DFT results

Within r²SCAN+U, Sr<sub>3</sub>CoO<sub>4</sub> in C2/c is found to have an E<sub>form</sub> of -2.5 eV per atom.

K<sub>2</sub>V(BO<sub>3</sub>)<sub>2</sub> in R-3m was studied in r²SCAN+rVV10, where its E<sub>form</sub> equals -2.5 eV per atom.

Sc<sub>2</sub>RhIr<sub>4</sub>AlB<sub>2</sub> in P2/m was studied in r²SCAN, where its E<sub>form</sub> equals -1.0 eV per atom.

In experiments on AgP2 (P21/c), the formation enthalpy is -46.05 kJ/mol. Within r²SCANh, silver diphosphide (AgP<sub>2</sub>) in P2<sub>1</sub>/c is found to have an E<sub>form</sub> of -0.1 eV per atom.

Within r²SCAN, KHgTl in P6<sub>3</sub>/mmc is found to have an E<sub>form</sub> of -0.2 eV per atom.

Within r²SCAN, CuV2O6 in P4/mmm is found to have an E<sub>form</sub> of -2.1 eV per atom.

Within r²SCAN, Pt<sub>3</sub>B<sub>2</sub> in R32 is found to have an E<sub>form</sub> of -0.2 eV per atom.

La<sub>8</sub>PbC in P-31m was studied in r²SCAN, where its E<sub>form</sub> equals -0.1 eV per atom.

Within r²SCAN+D4, H2SCl2O4 in Cm is found to have an E<sub>form</sub> of -0.8 eV per atom.

Within r²SCAN+rVV10, Cs<sub>2</sub>Cr<sub>3</sub>S<sub>4</sub> in Cm is found to have an E<sub>form</sub> of -1.1 eV per atom.

Within r²SCAN, Ni3Ti-type TiPt<sub>3</sub> is found to have an E<sub>form</sub> of -0.9 eV per atom.

VGa in P4/mmm (no spin) was studied in r²SCAN, where its E<sub>form</sub> equals -0.3 eV per atom.

Within HSE06, Sr<sub>3</sub>BrCl<sub>5</sub> in P3m1 is found to have an E<sub>form</sub> of -2.6 eV per atom.

Ni5O6 in P4/mmm was studied in r²SCAN, where its E<sub>form</sub> equals -1.0 eV per atom.

Within r²SCAN, AgIrF6 in R-3 is found to have an E<sub>form</sub> of -1.6 eV per atom.

Li<sub>5</sub>EuPb<sub>2</sub> in P4/mmm was studied in r²SCAN, where its E<sub>form</sub> equals -0.5 eV per atom.

Within r²SCANh, orthorhombic lanthanum orthotantalate is found to have an E<sub>form</sub> of -3.5 eV per atom.

CsV<sub>2</sub>AsO<sub>8</sub> in P-3 was studied in r²SCAN, where its E<sub>form</sub> equals -2.2 eV per atom.

Ag<sub>2</sub>Cr<sub>4</sub>O<sub>13</sub> in P1 was studied in r²SCAN+U, where its E<sub>form</sub> equals -1.4 eV per atom.

NaInPb in P4/nmm was studied in r²SCAN, where its E<sub>form</sub> equals -0.2 eV per atom.

Within PBE, caesium tetrafluoroaluminate (CsAlF<sub>4</sub>) in I4<sub>1</sub>/amd is found to have an E<sub>form</sub> of -3.3 eV per atom.

Within r²SCAN, Na<sub>2</sub>MnKrI<sub>4</sub> in I-42m is found to have an E<sub>form</sub> of -1.0 eV per atom.

Rb<sub>2</sub>Ni<sub>4</sub>O<sub>8</sub>(CO<sub>3</sub>) in P3m1 was studied in r²SCAN+rVV10, where its E<sub>form</sub> equals -1.3 eV per atom.

AgBaOBr in Pmma was studied in PBE, where its E<sub>form</sub> equals -1.5 eV per atom.